Calculated properties

crystal	space group	functional	result
ZrTiCu2	Fm-3m	r2SCAN	elastic stiffness constant C11 166 GPa; elastic stiffness constant C12 111 GPa; elastic stiffness constant C44 43.8 GPa
Ca4Pu3RuN8	R-3m	r2SCAN	average volume per atom 14 Å3/atom
MgVF5	P21/c	r2SCAN+U	formation enthalpy -3.4 eV per atom
Y3SiTe2	Immm	r2SCAN+rVV10	average partial charge on yttrium by Bader partitioning 1.70 e; average partial charge on silicon by Bader partitioning -2.19 e; average partial charge on tellurium by Bader partitioning -1.46 e
Sc3Rh2Cu	P4/mmm	r2SCAN	Drude plasma frequency 4.93 eV; root mean square (RMS) electron velocity on the Fermi surface 5.73 ×10⁵ m/s; interconnect figure of merit ρλ 12.2 ×10⁻¹⁶ Ω m²; lowest Drude plasma frequency 4.60 eV; ħω_p (max) 5.54 eV; resistivity–mean free path product along the best axis 10.4 ×10⁻¹⁶ Ω m²
Ce2HfTaN5	Cmc2_1	HSE06	calculated smallest direct band-gap energy Eg,dir 0.78 eV
Na5Li3Ti2S8	C2/c	r2SCAN	energy spacing of the two uppermost valence bands 0.01 eV
Ti3Rh2In3	P-62m	r2SCAN	reflectivity for light of wavelength 450 nm 52 %; reflectivity for light of wavelength 550 nm 54 %; reflectivity for light of wavelength 633 nm 53 %; reflectivity for light of wavelength 650 nm 55 %
Y6AuSe2S3	C2/m	r2SCAN	volume-normalized absorption cross section of a small nanosphere in water (400–700 nm) 38 μm²/μm³; volume-normalized absorption cross section of a small nanosphere in water (700–1350 nm) 6.6 μm²/μm³
K5TcO6	C2/m	r2SCAN shifted to the HSE06 gap	refractive index along the b axis at 589 nm 2.20; index of refraction at 589 nm along a principal axis tilted 16° from a 2.21; principal index of refraction at λ = 589 nm with vibration direction 36° from c 2.24
Na3Tl3MnBr8	R-3m	HSE06	calculated Eg 3.5 eV
YScSi	I4/mmm	r2SCAN	logarithmic volume derivative of the magnetic moment 0.16; bulk modulus −V(∂P/∂V) 77.0 GPa
Al4GeS4	Pa-3	r2SCAN	elastic stiffness constant C11 79.0 GPa; elastic stiffness constant C12 24.3 GPa; elastic stiffness constant C44 38.1 GPa
VNi4Zn	C2/m	r2SCAN	partial DOS of V 3d states at EF per eV and V atom 1.25; partial DOS of Ni 3d states at EF per eV and Ni atom 0.72; partial DOS of Zn 3d states at EF per eV and Zn atom 0.021
Tl2PdCl4	P4/mmm	r2SCAN+rVV10 shifted to the HSE06 gap	RI (long-wavelength limit) 2.00; ε∞ 3.99; n(589 nm) 2.06; long-wavelength birefringence 0.135; birefringence Δn at 589 nm 0.160; E_onset (direct absorption, α = 1/μm) 3.83 eV
BaAu2SnGe	P4/nmm	r2SCAN	partial DOS of Ba 5d states at EF per eV and Ba atom 0.50; partial DOS of Au 5d states at EF per eV and Au atom 0.12; partial DOS of Sn 5s states at EF per eV and Sn atom 0.036; partial DOS of Sn 5p states at EF per eV and Sn atom 0.68; partial DOS of Ge 4s states at EF per eV and Ge atom 0.072; partial DOS of Ge 4p states at EF per eV and Ge atom 0.47